At the r2SCAN+rVV10 level, the reaction HfCl4 → HfCl3* + Cl* on bare Ru(0001) (1.01 nm² cell) (remark: not checked against measurements) shows a reaction energy (from the separated reactants to the adsorbed products) of -2.92 eV. At the transition-state theory on RPBE//r2SCAN+rVV10 level, the reaction 2 Sb (top layer) → Sb2(g) + a dimer vacancy (desorption of a group V dimer) at the two atoms of one dimer (bare Sb and bare Sb) on clean Si(001)-2×1, strained by −3.0% in its plane, with its top layer of Sb (2.22 nm² cell) (remark: not checked against measurements; for the first to leave a perfect terrace; the products lie above the transition state) shows a log10 of the rate constant of crossing the barrier in s⁻¹ (400 °C) of -1.3, a log10 of the rate constant of crossing the barrier in s⁻¹ (600 °C) of 2.5, a log10 of the rate constant of crossing the barrier in s⁻¹ (800 °C) of 4.8 and a log10 of the rate constant of crossing the barrier in s⁻¹ (1000 °C) of 6.4. At the transition-state theory on rev-vdW-DF2//r2SCAN+rVV10 level, bis(ethylcyclopentadienyl)ruthenium adsorbed on a full inhibitor layer of (3-aminopropyl)triethoxysilane (bound by APTES + H* → SiC7H18NO2* + C2H6O; 1.4 per nm²), less one molecule per cell, on amorphous SiO2 with 4.1 OH/nm² (in-plane cell area 1.45 nm²) (remark: not checked against measurements; one patch of a glass that a learned potential made; the slab has a lower form; with estimated vibrations) shows a Arrhenius activation energy of molecular desorption (250 °C) of 0.97 eV, a log10 of the rate constant of molecular desorption in s⁻¹ (150 °C) of 6.7, a log10 of the rate constant of molecular desorption in s⁻¹ (250 °C) of 8.9 and a log10 of the rate constant of molecular desorption in s⁻¹ (350 °C) of 10.4. At the rev-vdW-DF2 level, the reaction HCl* + O* → OH* + Cl* on Si-terminated C54-TiSi2(111) shows a Cl-H distance in the transition state (breaking bond) of 1.49 Å, a H-O distance in the transition state (forming bond) of 1.29 Å, a magnitude of the transition state's imaginary frequency (rigid slab) of 344 cm-1, a net Bader charge on the adsorbate in the transition state of -1.49 e and a zero-point correction to the forward barrier of -0.04 eV. At the HSE06 ΔSCF on r2SCAN+rVV10 geometries level, a C atom (in C9H17HfN2; bonded to 3 H and N; one of 4 alike) of the adsorbed product of the step HfCp(NMe2)3 → Hf(C5H5)(NMe2)2* + NMe2* on pristine (-111) facet of m-HfO2 (adsorbed at an areal density of 0.76/nm²) (remark: not checked against measurements; the product may have lower forms) shows a core-level C 1s binding-energy shift (relative to C bonded to 3 H and N in gaseous HfCp(NMe2)3) of 0.02 eV. According to HSE06, Bi3Ni (Pnma) (geometry optimized at the r²SCAN level, axis convention b < a < c) (remark: without dispersion, so weakly bound layers or chains may lie too far apart) has a ballistic conductance per area (across the (111) plane) of 0.417 ×10¹⁵ S/m². At the rev-vdW-DF2 level, Hf(CH3)Cp adsorbed on Hf/N-terminated HfN(100) (remark: this method missed its lab check; the program warned about an electronic state) shows a formation energy (against Hf(s), CH4(g) and H2(g)) of 4.38 eV. According to r2SCAN+rVV10, CoCp(CO)2 adsorbed on amorphous Al2O3 with 7.2 F per nm² (molecular adsorbate, areal density 0.90 nm⁻²) (remark: not checked against measurements; one small patch, and a learned potential made the glass; the surface is metastable, as it has a lower form; a bond of the surface opens) has an adsorption energy (negative if bound) of -1.30 eV. At the PBEsol level, polar orthorhombic ZrO2 (space group 29) with cation-site In at 6.25% and compensating O vacancies on 1.56% of the O sublattice (Zr30In2O63 SQS (one configuration), (111) film, in-plane strain -2% biaxial, single domain, long axis labelled 1, polarization axis labelled 3 with its sense taken from the fluorite parent) (remark: not checked against measurements) shows a piezoelectric constant d33,f of a clamped film (along its normal) of -3.67 pm/V. At the transition-state theory on HSE06-D3(BJ)//r2SCAN+rVV10 with a ωB97M-V cluster correction level, the etch step (*Ge)3GeH + HF(g) + H2O(g) → (*Ge)2GeHF + *GeH + H2O(g) (HF breaking the Ge-Ge back bond, with H2O as the proton's relay) on Ge(111), with one H on each top Ge atom (1.25 nm² cell) (remark: r2SCAN+rVV10 missed its lab check on barriers) shows a log10 of the rate constant of crossing the barrier in s⁻¹ (from the adsorbed state, 25 °C) of -29.8, a log10 of the rate constant of crossing the barrier in s⁻¹ (from the adsorbed state, 250 °C) of -12.2 and a log10 of the rate constant of crossing the barrier in s⁻¹ (from the adsorbed state, 600 °C) of -2.8. At the r²SCAN level, a Zn atom (bonded to 4 O at 1.89 to 2.44 Å) in amorphous mixed oxide of indium, gallium and zinc in the atomic proportions 1:1:2 (defect-free, melt-quenched sample 5) (remark: such values missed their lab check; a learned potential made the glass) shows a quadrupole coupling C_Q of ⁶⁷Zn of 42.9 MHz and a field-gradient asymmetry η of 0.35. At the HSE06 level, La on Zr's site in a stack of orthorhombic Hf0.5Zr0.5O2 between W(001) electrodes with 6.0 more O per nm² (defect density 7.5×10¹³ cm⁻², site with O coordination number 7 in orthorhombic-phase Hf0.5Zr0.5O2, 8.0 Å from the outer plane of the electrode at interface 1) (remark: one site in one model; a hybrid's energy for a metal is a doubtful reference; not checked against measurements) shows a formation energy at the electrode's Fermi level (against double hcp La and hcp Zr) of 0.84 eV.